When a N-for-O substitution in ilmenite MgTiO3 (x_N = 16.7%) is calculated with GGA-PBEsol, the lattice constant a is 5.067 Å, the lattice constant c is 14.01 Å, the mean distance from the doped site to its 4 nearest neighbours is 2.099 Å and the change in volume per atom is 2.407 %. When a ThReB4(010) slab (space group Cmmm) (slab thickness = 4.8 Å) is calculated with r2SCAN+SOC, the work function is 3.29 eV. When the (11-20) surface of BeZrB (space group P-6m2) (8.5 Å film) is calculated with PET-MAD-S 1.6 (machine-learned potential), the surface energy is 2.95 J/m². We ran GGA-PBEsol on RuNiGaAl (space group P4mm) and found that its volume is 12.7 Å³ per atom. When GaAl5N3As3 (space group P3m1) is calculated with PBE+D4, the density of states within about 0.4 eV of the Fermi level is 0.085 states/eV per atom. When PtPdGeSi (space group P21/m) is calculated with GGA-PBEsol, the density of states within about 0.2 eV of the Fermi level is 0.263 states/eV per atom. We ran revPBE on PtSSe (space group P-3m1) (remark: doubtful) and found that its density of states within about 0.2 eV of the Fermi level is 0.153 states/eV per atom. When a Zr-for-Hf substitution in PbSrHfTiO6 (space group Pmm2) (1 of 4 replaced) is calculated with r²SCAN, the substitution energy is 0.28 eV. We ran rVV10 on a 2D slab of tetradymite-type Sb2SeTe2 (2 monolayers) and found that its cleavage energy is 0.43 J/m². When the (110) surface of tetragonal GeS2 (space group I-42d) (5.9 Å film) is calculated with GGA-PBEsol, the ionization potential is 6.59 eV. When a 2D slab of Cu2SO is calculated with PBE+D2 (remark: doubtful: it includes the strain energy of another functional's geometry), the energy of mixing from CuO and CuS as such sheets is 154.0 meV/atom. We ran GGA-PBEsol on the (110) surface of Ti2CuAl (space group Pmmm) (6.9 Å film) and found that its surface energy is 1.92 J/m². When PbSiC2 (space group P63mc) is calculated with GGA-PBE, the volume is 14.3 Å³ per atom. We ran GGA-PBEsol on a Zr2NiZnAl2(010) slab (space group C2/m) (slab thickness = 7.6 Å) and found that its density of states within about 0.2 eV of the Fermi level is 0.909 states/eV per atom. When an Ag-for-Cd substitution in SrCd2PAs (space group P4mm) (x_Ag = 25%) is calculated with GGA-PBE, the theoretical widest gap near the Fermi level is 0.606 eV and the theoretical gap between filled and empty levels is 0.000 eV. When a TiAl(010) slab (space group C2/m) (slab thickness = 4.4 Å) is calculated with GGA-PBEsol, the mean distance to the nearest neighbour is 2.640 Å, the distance between the film's outermost nuclei is 2.875 Å and the shortest distance between two atoms is 2.591 Å. When an ordered Sc0.5Al0.5N(010) slab (space group Pna21) (slab thickness = 3.4 Å) is calculated with HSE, the electron affinity is 1.93 eV. When a Hf2V2CN3(010) slab (space group C2/m) (slab thickness = 6.1 Å) is calculated with r²SCAN, the density of states within about 0.2 eV of the Fermi level is 0.555 states/eV per atom. When HfZrCN (space group R3m) is calculated with GGA-PBE, the density of states within about 0.2 eV of the Fermi level is 0.248 states/eV per atom and the mean Fermi velocity is 8.360 10⁵ m/s. We ran GGA-PBEsol on a vanadium-for-Sn substitution in ordered Sn0.5Ge0.5O2 (space group P-421m) (x_V = 25%) and found that its lattice constant a is 4.560 Å, its lattice constant c is 6.058 Å, its mean distance from the doped site to its 6 nearest neighbours is 1.946 Å and its change in volume per atom is -2.431 %. When a 2D slab of ordered MoSe0.5Te1.5 (space group Pm) (2 monolayers) is calculated with PBE+D3(BJ), the density of states within about 0.2 eV of the Fermi level is 0.332 states/eV per atom. When MgZn3Si4N8 (space group P1) is calculated with GGA-PBE, the mean electron mass is 0.33 electron masses. When B2NP (space group R3m) is calculated with SevenNet-l3i5 (machine-learned potential) (remark: doubtful: it relaxed to a cell whose proportions differ from the given one's by over 8%), the volume is 8.1 Å³ per atom. When a Sn-for-Si substitution (4-fold site) in ordered Si2.5Ge0.5C2 (space group I-4) (1 of 20 replaced) is calculated with r2SCAN+D3(BJ)-ATM, the theoretical widest gap near the Fermi level is 1.205 eV and the theoretical gap between filled and empty levels is 1.205 eV.